First-principles data

Q: What does LDA on r²SCAN+rVV10 geometries give for a shorted capacitor of polar (Pca21) Hf0.5Zr0.5O2 (001) between W(110) electrodes (8 cation planes thick, ordered alloy, bcc W strained to fit the film, abrupt single-domain model, polarization counted from cubic fluorite, with Pt in place of the metal of the electrode's first plane at its top interface, polarized toward the top interface) (remark: not checked against measurements; an electrode reconstructed)?
A: The shift of the top interface's electron barrier from the unmodified interface's is 1.04 eV.